Calculated properties

Formula  Space group  Case  Functional  Result
HfMnAu4  C2/m  -  DFT-PBEsol  isotropic aggregate VP 3.689 km s⁻¹; transverse elastic wave velocity in the polycrystal 1.729 km s⁻¹; Debye temperature from elastic constants 224.8 K
SnSc₂MgO₆  R3  at a pressure of 4 GPa  AM05  calculated smallest valence-to-conduction band gap at the same k-point 4.062 eV